DFT results

crystal  space group  method  lowest optical phonon at the zone centre (negative if imaginary) [cm⁻¹]
MgHg₄Te₅  I-4m2, tetragonal  PBEsol  19.37
CuAu-type AIS  -  LDA  42.24
BaFe₂PAs  I4mm, tetragonal  PET-OMat-S (machine-learned potential)  89.38
Nb₂Al  I4/mmm, tetragonal  HSE06  154.2